Computed values

monoclinic hafnia (P2₁/c), substitutional N impurity at the O site neighboring a substitutional Sr impurity at the Hf site (N_O–Sr_Hf), charge +2, spin 1/2, on the O site with 3 Hf at a mean 2.08 Å, about C1 symmetry, nucleus: Hf with 7 O at 2.05 to 2.25 Å and 1 N at 2.91 Å, 2.91 Å from the atom with the most spin
functional: HSE
remark: the isotropic part lacks core polarization
¹⁷⁷Hf principal hyperfine coupling constant (smallest in magnitude): 18.7 MHz
¹⁷⁷Hf principal hyperfine coupling constant (middle by magnitude): 18.9 MHz
¹⁷⁷Hf principal hyperfine coupling constant (largest in magnitude): 23.4 MHz

HfZrO4 (Pc), Si on Hf's site next to interstitial H, polar orthorhombic phase, Hf and Zr in alternate (001) planes, charge 0, spin 1/2, about C1 symmetry, nucleus: Hf with 7 O at 2.09 to 2.28 Å, 3.17 Å from the atom with the most spin
functional: HSE
remark: this charge is never the stable one; the isotropic part lacks core polarization
¹⁷⁷Hf principal hyperfine coupling constant (smallest in magnitude): 4.33 MHz
¹⁷⁷Hf principal hyperfine coupling constant (middle by magnitude): 4.50 MHz
¹⁷⁷Hf principal hyperfine coupling constant (largest in magnitude): 5.99 MHz